Calculated properties

formula & symmetry & system & method & remark & result \\
\hline
Ba₂Sr₂Se₃Te & I4/mmm, No. 139 & external pressure of 6 GPa & r²SCAN & - & volume 31.9 Å³ per atom \\
Ta₄Mo₂C₃ & P3m1, No. 156 & - & HSE06 & doubtful: it includes the strain energy of another functional's geometry & formation energy -0.57 eV per atom \\
C₃I₃N₃ & R3̄c, No. 167 & external pressure of 3 GPa & HSE06+D3 & - & volume 19.2 Å³ per atom \\
VFePdNi & P2/m & - & optB88-vdW & - & net magnetic moment 0.60 μB per atom \\
Mo₄SSe₃Te₄ & Cm, No. 8 & external pressure of 8 GPa & rev-vdW-DF2 & doubtful: the gap is so narrow that the bands may be crossed or inverted & calculated smallest direct gap 0.875 eV \\
MnNiGa₄ & P4/mmm, No. 123 & - & LDA & - & net magnetic moment 0.37 μB per atom \\
RuNi₃Al₄ & P4/mmm, No. 123 & - & rev-vdW-DF2 & - & density of states within about 0.2 eV of the Fermi level 0.374 states/eV per atom \\
Lu₄CO₃ & Cmmm, No. 65 & - & r²SCAN & - & density 11.82 g/cm³; mean distance to the nearest neighbour 2.349 Å; lattice constant a 6.705 Å; lattice constant b 9.468 Å; lattice constant c 3.364 Å; mean distance from the O site to its 6 nearest neighbours 2.386 Å \\
Sr2Si3O8 & C2/m & - & GGA-PBEsol & - & calculated smallest direct gap 4.136 eV \\
fluorite-type SiO₂ & - & - & non-SCC DFTB (tight binding) & - & energy relative to the P3121 structure 1596 meV/atom \\
Mg₄Ir₈Al₃Si & Pm3̄m, No. 221 & - & SevenNet-l3i5 (machine-learned potential) & - & longitudinal speed of sound in a polycrystal 4.567 km/s; transverse speed of sound in a polycrystal 2.214 km/s; elastic Debye temperature 306.3 K \\
Ir2Sn2SeS & Pc & +1.2% biaxial strain in the (010) plane & SevenNet-0 (machine-learned potential) & - & energy relative to the unstrained cell 2.300 meV/atom; mean in-plane stress, positive in tension 1.504 GPa \\